Simulation summary

1. Hf2O8SiSn [I-4m2]: revTPSS calculated band gap 3.44 eV
2. BrClF8Li2 [P-4]: TASK calculated band gap 4.19 eV
3. Al3Ru2 [I4/mmm], shear strain of +2.25% between the [100] and [001] directions: HSE06 calculated band gap 0.00 eV
4. GaZn5Zr [P4/mmm]: HSE06 calculated band gap 0.00 eV
5. CdS2Se2Zn3 [Amm2]: HSE06 calculated band gap 2.27 eV
6. BiCuLi2 [Cmcm]: HSE06 (remark: doubtful) calculated band gap 0.21 eV
7. Na2S2Se2SiZn [C2]: HSE06 (remark: doubtful: it relaxed to a cell whose proportions differ from the given one's by over 8%) calculated band gap 3.83 eV
8. Sb2O3 [Pccn]: HSE06 calculated band gap 3.20 eV; vs experiment: optical gap 3.3 eV (orthorhombic)
9. Ge3Sn [R3m], +1% equibiaxial strain in (0001), other strain components zero: HSE06 calculated band gap 0.00 eV
10. AgAlF6In2 [Fm-3m]: LDA calculated band gap 2.84 eV
11. InN4Sc2Y [Pmm2], (010) plane strained biaxially by -2%: HSE06 calculated band gap 1.82 eV
12. H3In [Immm]: HSE06+D3(BJ) calculated band gap 0.00 eV